First-principles data

crystal; symmetry; case; theory; result
ScSiSe3; R-3, No. 148; 2D slab, number of layers: 1; DFT-LDA; mean electron effective mass 0.66 electron masses
Hf3RhCu2; P4/mmm, No. 123; -; PET-OMAD-S (machine-learned potential); lowest optical phonon at the zone centre (negative if imaginary) 59.45 cm⁻¹
RuIr2Cu2Al4; I-4m2; (100) surface, 4.0 Å film; optB88-vdW; ionization potential 4.66 eV
ScAuAg(1 1 0) surface; P4/mmm, No. 123; thickness t = 5.0 Å; r2SCAN+SOC; theoretical band gap 0.00 eV